r2SCAN run on Nb3Al2Li3O12 in R-3 finished: crystal density = 4.57 g/cm³, formation energy with respect to competing phases = 56 meV atom⁻¹, cohesion energy = 6.14 eV atom⁻¹
rev-vdW-DF2 run on NOBF4 in C2 finished: crystal density = 1.90 g/cm³, formation energy with respect to competing phases = -32 meV atom⁻¹ [lab value: NOBF4 (rhombic, Pnma): density 2.185 g/cm³ (298 K)]
r2SCAN run on VTa2SiC in Cmcm finished: crystal density = 11.23 g/cm³, formation energy with respect to competing phases = 42 meV atom⁻¹, cohesion energy = 7.23 eV atom⁻¹, DOS at the Fermi level = 0.44 per eV per atom
r2SCAN run on PbCdPt in F-43m finished: crystal density = 12.13 g/cm³, formation energy with respect to competing phases = 6 meV atom⁻¹, DOS at the Fermi level = 0.36 per eV per atom
r2SCAN run on Sc6CrO12 in R-3 finished: crystal density = 4.11 g/cm³, formation energy with respect to competing phases = 62 meV atom⁻¹, cohesion energy = 6.58 eV atom⁻¹
r2SCAN+D4 run on ZrHfSe2S4 in Pm finished: crystal density = 5.28 g/cm³, formation energy with respect to competing phases = 20 meV atom⁻¹
r2SCAN run on Sn2Ru in I4/mcm finished: crystal density = 9.57 g/cm³, formation energy with respect to competing phases = 68 meV atom⁻¹, cohesion energy = 4.37 eV atom⁻¹, DOS at the Fermi level = 0.57 per eV per atom
r2SCAN run on CoLaC2 in Cc finished: crystal density = 6.82 g/cm³, formation energy with respect to competing phases = -65 meV atom⁻¹, cohesion energy = 6.28 eV atom⁻¹, DOS at the Fermi level = 0.08 per eV per atom
r2SCAN run on InY3N in Pm-3m finished: crystal density = 5.91 g/cm³, formation energy with respect to competing phases = -98 meV atom⁻¹, DOS at the Fermi level = 0.40 per eV per atom
r2SCAN run on Bi2ReZr3Hf3 in P-62m finished: crystal density = 11.60 g/cm³, cohesion energy = 5.69 eV atom⁻¹, DOS at the Fermi level = 0.863 per eV per atom
r2SCAN+rVV10 run on marcasite-type RuP2 in Pnnm finished: crystal density = 6.23 g/cm³, formation energy with respect to competing phases = -78 meV atom⁻¹, cohesion energy = 5.30 eV atom⁻¹ [lab value: density 6.256 g/cm³ (loellingite, 298 K)]
r2SCAN run on HoBeSi in P63/mmc finished: crystal density = 6.51 g/cm³, formation energy with respect to competing phases = -55 meV atom⁻¹, DOS at the Fermi level = 0.39 per eV per atom